First-principles data

Task: estimate the optB88-vdW//rev-vdW-DF2 result for the reaction Ni(CH3CH(CH2)NCHCHNCH(CH3)CH3)(iPr-dad)* → Ni(iPr-dad)* + CH3CH(CH2)NCHCHNCH(CH3)CH3* on Ni-terminated δ-Ni2Si(100) (axes b < a < c) (iPr-dad: 1,4-diisopropyl-1,4-diazabutadiene) (remark: the same calculation in rev-vdW-DF2 missed its lab check; the barrier may be too low, as DFT didn't follow the whole path).
Answer: barrier height from the adsorbed reactant to the transition state 0.32 eV

Q: What does GGA-PBEsol give for the band of the bend of SiH bonded to three Si (10 modes per cell) at the reacting site before the step Si-H* + SiMe3(NMe2) → Si-SiMe3* + HNMe2 on fully H-covered Si(111) surface (one terminal H per first-layer Si) (simulation cell of 1.2 nm²)?
A: The intensity-weighted harmonic frequency ΣI_iω_i/ΣI_i is 590 cm-1.